Calculated properties

diffusion of the Si vacancy along the Σ5 (310)[001] symmetric tilt grain boundary in fluorite CoSi2 was studied in RPBE (remark: not checked against measurements), where its segregation energy relative to the same defect in bulk CoSi2 (negative = favourable) equals -1.32 eV.